At the PBEsol, with the gap widened to HSE06's level, RbTlO2 [R-3m] (carriers: electrons) shows an ε∞ (scissor-corrected to the HSE06 gap) of 4.5 and a static dielectric constant ε0 with a scissor correction to the HSE06 gap of 14.2. According to DFT-r2SCAN, a (102)-oriented Be₂PoSe surface [#122] has an ionization energy of 5.44 eV. According to r²SCAN+D4, PtGa₂V₂Te₇ [#156] has a cell volume per atom of 27.0 Å^3/atom. At the r²SCAN's bands fitted to HSE06's (with spin-orbit coupling) level, Sb₂TeSe₂ [#164] (temperature: 600, bands: hse06, carriers: holes, doping: 19) shows a bandgap of the input band structure (HSE06 with SOC) of 0.66 eV.